Within ωB97M-V//ωB97X-D3(BJ), gaseous Ti(NEtMe) (name: (ethylmethylamido)titanium) (remark: a ground state's spin is unsure) is found to have a ΔE for cation relaxation from the neutral equilibrium structure to a rearranged structure of -0.30 eV and a ΔE for anion relaxation from the neutral equilibrium structure of -0.09 eV.
antipolar orthorhombic (Pbca) Hf0.5Zr0.5O2 (clamped to the polar phase's (001) plane at +1% biaxial strain, in its own lowest orientation, one quasi-random Hf16Zr16O64 cell) was studied in LDA (remark: not checked against measurements), where its pseudocubic short-axis length equals 4.930 angstrom, its pseudocubic lattice parameter b_pc, with a_pc ≤ b_pc ≤ c_pc equals 5.047 angstrom and its max(a_pc, b_pc, c_pc) equals 5.250 angstrom.
Within r2SCAN ΔSCF on r2SCAN+rVV10 geometries, an O atom (in CO; bonded to C, and to 2 W of the surface) of the adsorbed product of the step W(CO)6 → W(CO)5* + CO* on bare (110)-oriented tungsten surface (coverage 0.88 per nm²) (remark: its lab check passed, but had no case like this; the product may have lower forms) is found to have an O 1s core-level binding energy relative to E_F (calibrated against one experimental peak) of 531.87 eV.
gaseous SiCpH3 (name: (cyclopentadienyl)silane) was studied in CCSD(T)//ωB97X-D3(BJ) (remark: not checked against measurements; the ion is at best metastable), where its electron affinity (adiabatic) equals -0.63 eV and its E(neutral) − E(anion) at the anion's equilibrium geometry equals 1.40 eV.
Within HSE06, an N dangling bond (backed by two Ga and one Al) near the interface of Si3N4 on the polar faces of Al0.25Ga0.75N (1.0 Å into the Al0.25Ga0.75N from interface 2, the N face, (000-1), of Al0.25Ga0.75N against Si3N4, total charge 0, reaction: N• + H2 → N-H + H) (remark: one path at one site in one model; the dangling bond's spin starts on another atom; the bonds that change differ from those named; the released atom ends up bonded, not free; an end point may not be fully relaxed; the path dips below its start; not checked against measurements) is found to have an energy of the initial state with respect to the neutral dangling bond plus free H2 of 0.53 eV.
Within PBEsol, interstitial N at the Σ3 (111)[1-10] symmetric tilt grain boundary in fluorite NiSi2 (one solute atom per 0.88 nm²) (remark: not checked against measurements) is found to have a ΔW_sep per solute atom (Rice-Wang), solute at the most stable site of either fracture surface, negative for embrittlement of 0.22 eV.
Within optB88-vdW//r2SCAN+rVV10, the reaction O-H* + AlHMe2 → O-AlMe2* + H2 (AlHMe2 = hydridodimethylaluminium) on methylated a-SiO2 (SiOCH model) with 2.8 Si-CH3 and 1.4 OH per nm² (1.45 nm² cell) (remark: r2SCAN+rVV10 missed its lab check on barriers; one patch of a glass that a learned potential made; the slab may have a lower form) is found to have an E_a from the adsorbed state of 0.37 eV and an energy of the transition state with respect to the separated reactants of -0.78 eV.
The reaction N-[C3H7Cl2Si]* + Ru(EtCp)2 → N-Ru(EtCp)* + [C3H7Cl2Si]EtCp (Ru(EtCp)2 = bis(ethylcyclopentadienyl)ruthenium) at a full inhibitor layer of trichloro(propyl)silane (bound by Si(nPr)Cl3 + H* → SiC3H7Cl2* + HCl; 2.6 per nm²), less one molecule per cell, on amorphous Si3N4 with 4.3 NH2 and 4.3 NH per nm² (1.16 nm² cell, gas at 10 Pa) was studied in transition-state theory on optB88-vdW//r2SCAN+rVV10 (remark: not checked against measurements; a spectator ligand has slipped on or left its metal; from a constrained structure, not a true saddle; its edge-sharing tetrahedra may be unusually reactive; one patch of a glass that a learned potential made; the separated products may be too high; the slab has a lower form; with estimated vibrations), where its log10 of the net rate per site in s⁻¹ at 150 °C, ignoring competing reactions equals -33.0, its log10 of the net rate per site in s⁻¹ at 250 °C, ignoring competing reactions equals -26.9 and its log10 of the net rate per site in s⁻¹ at 350 °C, ignoring competing reactions equals -22.8.